DFT results

Within RPBE, a near-interface dangling-bond defect on a Si atom bonded to three C atoms, in SiO2 on the polar (0001)/(000-1) surfaces of 4H-SiC (0.8 Å into the 4H-SiC from interface 1, the Si face, (0001), of 4H-SiC against SiO2, total charge 0, reaction: Si-H → H in one of that atom's back bonds) (remark: one path at one site in one model; the same calculation in HSE06 missed its lab check) is found to have a forward activation energy of 3.15 eV, a barrier height for the reverse reaction of 0.16 eV and a ΔE = E_final − E_initial of 2.99 eV.

Within DFT-HSE06, a Si dangling bond (Si₂Ge back-bonds) near the interface of HfO2/SiO2 with Si0.75Ge0.25(001) strained to the Si lattice (0.4 Å into the Si0.75Ge0.25 from interface 1, the upper (001) face of Si0.75Ge0.25 against SiO2, total charge 0, reaction: Si-H → bare Si + H in a nearby bond) (remark: one path at one site in one model; this method missed its lab check) is found to have a forward activation energy of 2.54 eV.